{"formula": "monoclinic Cr₃VB₈", "sg": "Pm", "case": "spin-orbit: if heavy", "xc": "DFT-r2SCAN", "minimum over directions of the phonon-limited resistivity ρ at 300 K (r2SCAN, with SOC correction if any) [μΩ·cm]": 8.87, "resistivity along the most resistive direction divided by that along the least resistive (r²SCAN, any spin-orbit correction included)": 3.23, "r2SCAN Ziman electron-phonon resistivity at 77 K, SOC-corrected where applicable [μΩ·cm]": 0.58, "(1/ρ)(dρ/dT) of the phonon-limited resistivity at 300 K in r2SCAN with any SOC correction [% per K]": 0.500, "Drude relaxation time at 300 K (r2SCAN, with any spin-orbit correction) [fs]": 19.1, "plasma frequency (r2SCAN, with any SOC correction) [eV]": 4.12}
{"formula": "2H-WTe₂", "case": "temperature: 900, carriers: electrons, doping: 19", "xc": "DFT-r2SCAN", "best-to-worst-axis S²σ ratio at 900 K from AMSET, at the electron concentration that maximizes the best-axis S²σ": 4.3, "maximum figure of merit zT under electron doping at 900 K using an assumed lattice thermal conductivity": 4.14, "deformation potential Ξ of the conduction band [eV]": 2.2, "electronic relative permittivity εel provided to AMSET": 14.4}
{"formula": "monoclinic La₂Sr₃O₆", "sg": "C2/m", "xc": "DFT-r2SCAN", "crystal density [g/cm³]": 5.15, "cohesive energy Ec [eV per atom]": 5.94}
{"formula": "cubic SnPdLi₂", "sg": "F4̄3m", "case": "(110) surface", "xc": "DFT-r2SCAN", "E_surf [J/m^2]": 0.88}
{"formula": "hexagonal Re₂B", "sg": "P6₃/mmc", "case": "(0001) surface", "xc": "DFT-r2SCAN", "work function Φ [eV]": 4.72}
{"formula": "LuNiC2", "sg": "Amm2", "xc": "DFT-r2SCAN", "incompressibility [GPa]": 178}
{"formula": "Al4GeAs3", "sg": "P-43m", "xc": "DFT-r2SCAN", "crystal density [g/cm³]": 3.62, "formation energy ΔEcp relative to the most competing phases [meV atom⁻¹]": 113, "cohesive energy Ec [eV per atom]": 3.71, "D(EF) [per eV per atom]": 0.60}
{"formula": "LaNF", "sg": "C2/m", "xc": "DFT-r2SCAN", "crystal density [g/cm³]": 6.24, "cohesive energy Ec [eV per atom]": 5.90}